First-principles data

At the r2SCAN+rVV10 level, amorphous Al45Ti30Hf25 oxide (remark: a learned potential made the glass) shows an electronic dielectric constant of 3.99 and an ε_static of 15.2. According to r2SCAN+rVV10, amorphous Sn46In24Ge22Al8 oxide (remark: a learned potential made the glass) has a c_v (harmonic, 500 K) of 0.482 kJ/(kg K) and a c_v (harmonic, 600 K) of 0.499 kJ/(kg K).